{"formula": "BaO3", "sg": "Aea2", "xc": "HSE06", "calculated least direct gap [eV]": 4.49}
{"formula": "UV2O6", "sg": "P-31m", "xc": "r²SCAN", "energy of formation [eV/atom]": -3.01}
{"formula": "orthorhombic Cu₃ScO₆", "sg": "Cmmm", "xc": "r²SCAN+U", "shear modulus [GPa]": 79, "Young's modulus [GPa]": 208}
{"formula": "fluorite PaO₂", "xc": "r²SCAN", "energy of formation [eV/atom]": -3.83}
{"formula": "Bi2ClF5", "sg": "Immm", "xc": "r²SCAN+rVV10", "energy of formation [eV/atom]": -2.41}
{"formula": "Ti6CN2", "sg": "C2/m", "xc": "r²SCAN", "shear modulus [GPa]": 120, "Young's modulus [GPa]": 296}
{"formula": "monoclinic Ba(O₂)₂", "sg": "C2/c", "xc": "HSE06", "calculated least direct gap [eV]": 0.27}
{"formula": "orthorhombic HfWO₄", "sg": "Cmmm", "xc": "r²SCAN", "energy of formation [eV/atom]": -2.78}
{"formula": "Sr2Fe2O5", "sg": "Fmmm", "xc": "PBEsol+DMFT at 600 K", "magnetic ions' share of the states at the poorer edge of that gap [%]": 0.00}
{"formula": "tetragonal Li₂ZnSnTe₄", "sg": "I4̄", "xc": "HSE06", "calculated band gap [eV]": 1.80}
{"formula": "monoclinic Y₂(SeO₃)₂(SeO₄)", "sg": "C2/c", "case": "(110) facet", "xc": "r²SCAN", "surface energy [J/m2]": 0.24}
{"formula": "rhombohedral Ba₂LuBiO₆", "sg": "R3̄", "case": "(112̄3) facet", "xc": "r²SCAN", "surface energy [J/m2]": 1.11}